MACE-MPA-0+D3(BJ) (machine-learned potential) run on tetragonal GaAlP2 [P-4m2] finished: elastic constant C44 = 57.46 GPa
r2SCAN run on monoclinic Co3NiSi8 [C2/m] finished: density of states within about 0.4 eV of the Fermi level = 0.248 states/eV per atom